Calculated properties

Compound & System & Functional & Remark & Result \\
\hline
interstitially dissolved nitrogen just under the stepped (211) face of iridium & 1.4 N atoms/nm², lowest-energy site within 2.15 Å below the surface & rev-vdW-DF2 & - & vibrational frequency of N in the fixed host (lowest of three modes) 449 cm⁻¹; vibrational frequency of N in the fixed host (middle of three modes) 481 cm⁻¹; vibrational frequency of N in the fixed host (highest of three modes) 809 cm⁻¹ \\
Al-terminated θ-CuAl₂(001) with subsurface interstitial N & 1.4 N atoms/nm², lowest-energy site 2.15–5 Å below the surface & rev-vdW-DF2 & - & vibrational frequency of N in the fixed host (lowest of three modes) 483 cm⁻¹; vibrational frequency of N in the fixed host (middle of three modes) 573 cm⁻¹; vibrational frequency of N in the fixed host (highest of three modes) 584 cm⁻¹ \\
transition state for diffusion of N into the Si-terminated tetragonal MoSi2(112) surface & the most weakly bound atom of an adsorbed layer of 4.8 N atoms/nm² (4 per cell), with the others left on the surface, between its most stable site up to 2.15 Å deep and that 2.15 to 4.3 Å deep & rev-vdW-DF2 & - & vibrational frequency of N in the fixed host (lower of two modes across the path) 566 cm⁻¹; vibrational frequency of N in the fixed host (higher of two modes across the path) 622 cm⁻¹ \\
interstitial nitrogen just below the aluminum-terminated (110) surface of Al₃Ta & 1.4 N atoms/nm², lowest-energy site 2.15–4.3 Å below the surface & rev-vdW-DF2 & - & vibrational frequency of N in the fixed host (lowest of three modes) 441 cm⁻¹; vibrational frequency of N in the fixed host (middle of three modes) 454 cm⁻¹; vibrational frequency of N in the fixed host (highest of three modes) 490 cm⁻¹ \\
atomic N on the Ru(0001) surface & the most weakly bound atom of an adsorbed layer of 5.2 N atoms/nm² (3 per cell), with the others left on the surface, most stable site & rev-vdW-DF2 & - & vibrational frequency of N in the fixed host (lowest of three modes) 469 cm⁻¹; vibrational frequency of N in the fixed host (middle of three modes) 471 cm⁻¹; vibrational frequency of N in the fixed host (highest of three modes) 579 cm⁻¹ \\
atomic N on the Al-terminated RuAl(100) surface & the most weakly bound atom of an adsorbed layer of 5.6 N atoms/nm² (4 per cell), with the others left on the surface, most stable site & rev-vdW-DF2 & - & vibrational frequency of N in the fixed host (lowest of three modes) 340 cm⁻¹; vibrational frequency of N in the fixed host (middle of three modes) 395 cm⁻¹; vibrational frequency of N in the fixed host (highest of three modes) 836 cm⁻¹ \\
TS for inward diffusion of N at Rh(111) & 10.6 N/nm² (6/cell), weakest-bound adatom, surface ↔ subsurface (≤ 2.15 Å deep), most stable site of each, rest on the surface & rev-vdW-DF2 & the saddle leads to a state with a displaced host atom & vibrational frequency of N in the fixed host (lower of two modes across the path) 547 cm⁻¹; vibrational frequency of N in the fixed host (higher of two modes across the path) 751 cm⁻¹ \\
subsurface interstitial N under the Si-terminated tetragonal WSi2(112) surface & 1.2 N atoms/nm², most stable site up to 2.15 Å deep & rev-vdW-DF2 & - & vibrational frequency of N in the fixed host (lowest of three modes) 373 cm⁻¹; vibrational frequency of N in the fixed host (middle of three modes) 426 cm⁻¹; vibrational frequency of N in the fixed host (highest of three modes) 663 cm⁻¹ \\
the transition state for diffusion of N into the Mo(110) surface & 1.8 N atoms/nm², between its most stable site up to 2.15 Å deep and that 2.15 to 4.3 Å deep & rev-vdW-DF2 & - & vibrational frequency of N in the fixed host (lower of two modes across the path) 594 cm⁻¹; vibrational frequency of N in the fixed host (higher of two modes across the path) 695 cm⁻¹ \\
interstitial nitrogen just below the silicon-terminated (011) surface of IrSi & axes b < a < c, 1.3 N atoms/nm², most stable site 2.15 to 4.3 Å deep & rev-vdW-DF2 & a whole plane shifted sideways, so it may depend on the slab's size & vibrational frequency of N in the fixed host (lowest of three modes) 482 cm⁻¹; vibrational frequency of N in the fixed host (middle of three modes) 586 cm⁻¹; vibrational frequency of N in the fixed host (highest of three modes) 756 cm⁻¹ \\
transition state of nitrogen in-diffusion at the silicon-terminated TaSi₂(101̄2) surface & 1.0 N atoms per nm², between the lowest-energy surface and subsurface (depth ≤ 2.15 Å) sites & rev-vdW-DF2 & - & vibrational frequency of N in the fixed host (lower of two modes across the path) 320 cm⁻¹; vibrational frequency of N in the fixed host (higher of two modes across the path) 727 cm⁻¹ \\
subsurface interstitial N under the Al/Ni-terminated NiAl(110) surface & 1.4 N atoms/nm², most stable site up to 2.15 Å deep & rev-vdW-DF2 & - & vibrational frequency of N in the fixed host (lowest of three modes) 282 cm⁻¹; vibrational frequency of N in the fixed host (middle of three modes) 460 cm⁻¹; vibrational frequency of N in the fixed host (highest of three modes) 689 cm⁻¹ \\
one additional N atom incorporated in an amorphous WN matrix & in one cell, at the most stable site, with nearby atoms W 2.00, W 2.09, W 2.17, W 2.23, W 2.33 Å away & DFT (r2SCAN) & a learned potential made the glass & vibrational frequency of N in the fixed host (lowest of three modes) 486 cm⁻¹; vibrational frequency of N in the fixed host (middle of three modes) 533 cm⁻¹; vibrational frequency of N in the fixed host (highest of three modes) 689 cm⁻¹ \\
one additional N atom incorporated in an amorphous Ru₅₀Ta₅₀ matrix & in one cell, at the most stable site, with nearby atoms Ta 2.04, Ta 2.06, Ru 2.09, Ta 2.09, Ta 2.17 Å away & DFT (r2SCAN) & a learned potential made the glass & vibrational frequency of N in the fixed host (lowest of three modes) 430 cm⁻¹; vibrational frequency of N in the fixed host (middle of three modes) 573 cm⁻¹; vibrational frequency of N in the fixed host (highest of three modes) 671 cm⁻¹ \\
one additional N atom incorporated in an amorphous Ti₄₂Si₈N₅₀ matrix & in one cell, at the highest saddle of the easiest endless path, with nearby atoms N 1.39, Ti 2.02, Ti 2.02, Ti 2.13, Ti 2.17 Å away & DFT (r2SCAN) & a learned potential made the glass; no mode is imaginary here, as the unstable one also moves the host & vibrational frequency of N in the fixed host (lowest of three modes) 233 cm⁻¹; vibrational frequency of N in the fixed host (middle of three modes) 533 cm⁻¹; vibrational frequency of N in the fixed host (highest of three modes) 827 cm⁻¹ \\
one additional N atom incorporated in an amorphous Ti₃₇Al₂₇C₃₆ matrix & in one cell, at the most stable site, with nearby atoms Al 1.95, Ti 2.04, Ti 2.07, Ti 2.16, Ti 2.23, Ti 2.50 Å away & DFT (r2SCAN) & a learned potential made the glass & vibrational frequency of N in the fixed host (lowest of three modes) 400 cm⁻¹; vibrational frequency of N in the fixed host (middle of three modes) 467 cm⁻¹; vibrational frequency of N in the fixed host (highest of three modes) 550 cm⁻¹ \\
one additional N atom incorporated in an amorphous TiSi matrix & in one cell, at the most stable site, with nearby atoms Si 1.80, Ti 2.06, Ti 2.07, Ti 2.19, Ti 2.19, Ti 2.35 Å away & DFT (r2SCAN) & a learned potential made the glass & vibrational frequency of N in the fixed host (lowest of three modes) 350 cm⁻¹; vibrational frequency of N in the fixed host (middle of three modes) 488 cm⁻¹; vibrational frequency of N in the fixed host (highest of three modes) 642 cm⁻¹ \\
atomic nitrogen adsorbed on the Ni–Si-terminated (111) surface of NiSi & axes b < a < c, the most weakly bound atom of an adsorbed layer of 5.2 N atoms/nm² (4 per cell), with the others left on the surface, most stable site & rev-vdW-DF2 & the layer reconstructs the surface, and other reconstructions may be lower & vibrational frequency of N in the fixed host (lowest of three modes) 506 cm⁻¹; vibrational frequency of N in the fixed host (middle of three modes) 559 cm⁻¹; vibrational frequency of N in the fixed host (highest of three modes) 606 cm⁻¹ \\
one additional N atom incorporated in an amorphous WSi₂ matrix & in one cell, at the most stable site, with nearby atoms Si 1.87, Si 1.87, Si 1.92, W 2.16, W 2.17 Å away & DFT (r2SCAN) & a learned potential made the glass & vibrational frequency of N in the fixed host (lowest of three modes) 502 cm⁻¹; vibrational frequency of N in the fixed host (middle of three modes) 588 cm⁻¹; vibrational frequency of N in the fixed host (highest of three modes) 640 cm⁻¹ \\
N absorbed interstitially just under the (111) surface of Al & 2.0 N atoms/nm², lowest-energy site 2.15–4.3 Å below the surface & rev-vdW-DF2 & - & vibrational frequency of N in the fixed host (lowest of three modes) 549 cm⁻¹; vibrational frequency of N in the fixed host (middle of three modes) 551 cm⁻¹; vibrational frequency of N in the fixed host (highest of three modes) 572 cm⁻¹ \\
N absorbed interstitially just under the (111) surface of Pt & 2 N adatoms per cell (4.2 nm⁻²), the most weakly bound one moved to its preferred site between 2.15 and 4.3 Å deep while the rest remain adsorbed & rev-vdW-DF2 & - & vibrational frequency of N in the fixed host (lowest of three modes) 643 cm⁻¹; vibrational frequency of N in the fixed host (middle of three modes) 656 cm⁻¹; vibrational frequency of N in the fixed host (highest of three modes) 657 cm⁻¹ \\
one additional N atom incorporated in an amorphous Ta₃₆Si₁₄N₅₀ matrix & one simulation box, energy maximum along the lowest-barrier percolating route, surrounded by Ta at 1.89, 1.99 and 2.23 Å & DFT (r2SCAN) & a learned potential made the glass; no mode is imaginary here, as the unstable one also moves the host & vibrational frequency of N in the fixed host (lowest of three modes) 415 cm⁻¹; vibrational frequency of N in the fixed host (middle of three modes) 432 cm⁻¹; vibrational frequency of N in the fixed host (highest of three modes) 793 cm⁻¹ \\
N absorbed interstitially just under the (100) surface of Cu & 1.7 N atoms/nm², lowest-energy site within 2.15 Å below the surface & rev-vdW-DF2 & - & vibrational frequency of N in the fixed host (lowest of three modes) 430 cm⁻¹; vibrational frequency of N in the fixed host (middle of three modes) 509 cm⁻¹; vibrational frequency of N in the fixed host (highest of three modes) 512 cm⁻¹ \\